Calculated properties

PbFCl-type LaSF, electrons; r2SCAN with spin–orbit coupling; S (600 K, doping 1e+18 cm⁻³) -503 μV K⁻¹; S (600 K, doping 1e+19 cm⁻³) -307 μV K⁻¹; S (600 K, doping 1e+20 cm⁻³) -131 μV K⁻¹
PbSb2Te4 [R-3m], at 300 K; r2SCAN+rVV10; phononic part of the thermal conductivity 1.1 W m⁻¹ K⁻¹; lattice thermal conductivity κ_l in the absence of isotopic disorder 1.1 W m⁻¹ K⁻¹; lattice thermal conductivity of a polycrystal with 100 nm grains 0.88 W m⁻¹ K⁻¹; lattice thermal diffusivity 0.87 mm²/s; constant-volume volumetric heat capacity ρc_v 1.23 MJ/(m³ K); anharmonic linewidth/frequency (heat-capacity-weighted, %) 3.9
Ho2NiSn6 [Cmmm]; DFT-r2SCAN; λ 0.31; partial λ of the lowest three phonon branches relative to λ_tot 14 %; superconducting transition temperature neglecting 4f magnetic moments 0.00 K; anisotropic-gap critical temperature with the 4f electrons treated as non-magnetic 0.00 K; phonon-enhanced Sommerfeld coefficient 8.6 mJ/(K² mol of formula units); DOS at E_F summed over both spin channels 0.31 per eV per atom
γ-P3N5, T = 600 K; DFT-r2SCAN; median heat-carrier speed in the most thermally conductive direction 6.2 km s⁻¹; κ-weighted median phonon lifetime for transport along the most conductive direction 3.0 ps
LiNb3O8 [No. 8], T = 300 K; DFT-r2SCAN; median heat-carrier speed in the most thermally conductive direction 2.8 km s⁻¹; κ-weighted median phonon lifetime for transport along the most conductive direction 3.8 ps
C4H12O14P2Zn [No. 2]; DFT-HSE06; ε_inf 2.35; n 1.53; birefringence 0.078; R (below E_g) 0.044; electronic contribution to the polarizability 22.4 Å³ per formula unit
Li2Sm2Ge3 [No. 63]; DFT-r2SCAN; plasma frequency along the a axis 2.4 eV; Drude plasma frequency along b 1.4 eV; ħω_p,c 2.2 eV
Er2HfS5 [No. 62]; DFT-r2SCAN; effective longitudinal optical phonon frequency 36 meV
CdGeAsP [I212121], electrons; HSE06 with spin–orbit coupling; S (900 K, doping 1e+18 cm⁻³) -333 μV K⁻¹; S (900 K, doping 1e+19 cm⁻³) -168 μV K⁻¹; S (900 K, doping 1e+20 cm⁻³) -137 μV K⁻¹
ZrNI [No. 166], electrons; HSE06 with spin–orbit coupling; S (300 K, doping 1e+18 cm⁻³) -577 μV K⁻¹; S (300 K, doping 1e+19 cm⁻³) -378 μV K⁻¹; S (300 K, doping 1e+20 cm⁻³) -181 μV K⁻¹; S (300 K, doping 1e+21 cm⁻³) -31 μV K⁻¹
Ti2Ag [I4/mmm]; DFT-r2SCAN (remark: without LO-TO splitting); highest phonon wavenumber at q = 0 (without LO–TO splitting) 294 1/cm
CsPdCl3 [No. 72]; r2SCAN+rVV10; maximum phonon frequency 356 1/cm; first moment of the normalized phonon density of states 148 1/cm; Debye characteristic temperature from the first moment of the phonon spectrum 284 K; largest phonon band gap 77 1/cm; zero-point vibrational energy (ZPVE) 27.6 meV per atom; specific heat c_v at 298 K 0.339 J/(g K)